First-principles data

PBE run on B4PN3, two-dimensional structure (remark: doubtful: the cell and its end members may not have kept one structure) finished: enthalpy of mixing from the two-dimensional end members BN and BP of the same structure type = 374.3 meV atom⁻¹